Compound; Symmetry; System; Theory; Remark; Result; experimental value
NiAs-type AlP; P63/mmc; Ir substituting for Al, 6.25% Ir; HISS; -; density of states within about 0.4 eV of the Fermi energy 0.066 states/eV per atom; -
Ni2In3; P-3m1; -; TM; -; density of states within about 0.4 eV of the Fermi energy 0.352 states/eV per atom; -
inverse spinel Fe3O4; -; -; LAK; -; "density of states within about 0.4 eV of the Fermi energy 0.483 states/eV per atom; spin polarization near EF -100 %; maximum site-projected spin moment 4.056 μB"; ordered moment = 3.82 μB (for Fe, A site, polarized neutron diffraction)
tetragonal cobalt copper silicide Co2CuSi2; P4/mbm; rhodium substitutional on cobalt, 1 in 12; WC; -; density of states within about 0.4 eV of the Fermi energy 0.334 states/eV per atom; -
tetragonal strontium calcium iron oxide Sr3CaFe4O12; P4/mmm; -; PBEsol; -; "density of states within about 0.4 eV of the Fermi energy 0.244 states/eV per atom; spin polarization near EF -35.26 %; maximum site-projected spin moment 2.679 μB"; -
LaPt; Cmcm; neutral Pt vacancy, 24-atom cell; r2SCAN; -; density of states within about 0.4 eV of the Fermi energy 0.721 states/eV per atom; -
Co2PtTe4; Fd-3m; neutral Pt vacancy, 28-atom cell; r2SCAN+rVV10; -; density of states within about 0.4 eV of the Fermi energy 0.413 states/eV per atom; -
Zr2Ti4NbN7; R-3m; O substituting for N (site 2 of 4), 14.3% O; MN15-L; -; density of states within about 0.4 eV of the Fermi energy 0.392 states/eV per atom; -
rhombohedral intermetallic Al9Ni4Pt2; R3; -; PBEsol; -; "density of states within about 0.4 eV of the Fermi energy 0.255 states/eV per atom; Hill shear modulus 86.75 GPa; Young's modulus (Voigt–Reuss–Hill average) 217.9 GPa; Γ-point frequency of the computational cell's topmost phonon branch 426.2 cm^-1; energy of mixing ΔE_mix (reference states: Al3Ni2 and Al3Pt2, both in space group P-3m1) 13.29 meV per atom; Voigt-Reuss-Hill Poisson ratio ν_VRH 0.256"; -
orthorhombic copper gallium germanide Cu4GaGe; Imma; platinum substitutional on copper (next to 7 Cu, 4 Ga and 1 Ge), 12.5% Pt; PBEsol; -; density of states within about 0.4 eV of the Fermi energy 0.265 states/eV per atom; -
trigonal intermetallic BaCaPt2Ga2; P-3m1; -; TM; -; density of states within about 0.4 eV of the Fermi energy 0.605 states/eV per atom; -
Nb5Si3; P63/mcm; Ge substituting for Si, 1 in 12; r2SCAN; doubtful: the cells may differ in a second way, such as a distortion that only some of them made, so their differences needn't come from the stated change; density of states within about 0.4 eV of the Fermi energy 0.582 states/eV per atom; -
hexagonal intermetallic ZrCuGa; P-6m2; scandium substitutional on zirconium (site 1 of 2), 1 in 12; BEEF-vdW; -; density of states within about 0.4 eV of the Fermi energy 0.633 states/eV per atom; -
monoclinic intermetallic Fe3Al4; C2/m; tin substitutional on aluminum (10-fold site), 8.33% Sn; HSE06; -; "density of states within about 0.4 eV of the Fermi energy 0.214 states/eV per atom; spin polarization near EF -12.70 %; total magnetization of the cell 20.47 μB; maximum site-projected spin moment 2.744 μB"; -
tetragonal hafnium phosphide Hf4P5; I4/m; -; r2SCAN; -; density of states within about 0.4 eV of the Fermi energy 0.248 states/eV per atom; -
tetragonal CaLa2CBi; P4/mmm; -; r2SCAN; -; density of states within about 0.4 eV of the Fermi energy 0.489 states/eV per atom; -